formula  symmetry  case  theory  result  expt.
scheelite-type NaReO4  -  -  HSE06, on the structure from r²SCANh  electronic permittivity in HSE06 2.83  -
LiAgTe  F-43m  -  r²SCAN+rVV10  net magnetic moment 0.00 μB per atom  -
AlP  Pbam  -  DFT (r2SCAN)  formation energy -0.70 eV per atom  AlP (F-43m): formation enthalpy -166.5 kJ/mol (single crystal, 298 K)
Cu2TiO4  Imma  -  r²SCAN+U  net magnetic moment 0.00 μB per atom  -
SnGeSeS  Pmc21  -  r²SCAN+rVV10  lattice thermal conductivity along a at 300 K by the Boltzmann equation in r2SCAN 3.33 W/(m K); lattice thermal conductivity along b at 300 K by the Boltzmann equation in r2SCAN 1.40 W/(m K); lattice thermal conductivity along c at 300 K by the Boltzmann equation in r2SCAN 1.03 W/(m K); free path beyond which half of the heat is carried at 300 K by the Boltzmann equation in r2SCAN 13.3 nm; mean lattice thermal conductivity with one isotope of each element at 300 K by the Boltzmann equation in r2SCAN 1.96 W/(m K); share of the heat-carrying phonons' scattering that is by four-phonon collisions at 300 K by the Boltzmann equation in r2SCAN 10.7 %  -
AgCdGaTeSe2  C2221  -  DFT (r2SCAN)  formation energy -0.54 eV per atom  -
TiMoGeSi3  P4mm  -  DFT (r2SCAN)  volume 14.1 Å³ per atom  -
Y2ScIrS6  P21/c  (112) face  DFT (r2SCAN)  surface energy 0.87 J/m²  -